Rh3AgGa2 intermetallic in P2/m by r2SCAN+SOC => formation energy -0.41 eV/atom
scandium indium gallium sulfide (Sc6InGa2S3) in C2/m by r²SCAN => formation energy -1.35 eV/atom
Al3GaIn2As4Sb2 in Cm by MS2 (remark: doubtful: it includes the strain energy of another functional's geometry) => formation energy -0.28 eV/atom
ordered Ti3Ge0.5Si0.5 in P-6m2 by OFR2 (remark: doubtful: it includes the strain energy of another functional's geometry) => formation energy -0.44 eV/atom
RuCu4Al5 intermetallic in P4/m by PBEsol => formation energy -0.35 eV/atom
Y4Se3S in Pm-3m by LDA => formation energy -2.02 eV/atom
ordered Mg0.75Zn0.25S0.5Se0.5 in R3m by r²SCAN => formation energy -1.37 eV/atom
ordered In0.2Ga0.6Al0.2P in R3m by r²SCAN => formation energy -0.51 eV/atom